SevenNet-l3i5+D3(BJ) (machine-learned potential) gives BiSb3Te6 [R3m] (+1% uniaxial strain along [1-100], other dimensions held) a strain energy of 0.629 meV atom⁻¹ and a σ (uniaxial, tension positive) of 0.619 GPa.
PET-OMAD-S (machine-learned potential) predicts that NiAs-type molybdenum mononitride (+1.5% (11-20) biaxial strain) has a strain energy of 8.841 meV atom⁻¹ and a mean biaxial stress (tension positive) of 9.579 GPa.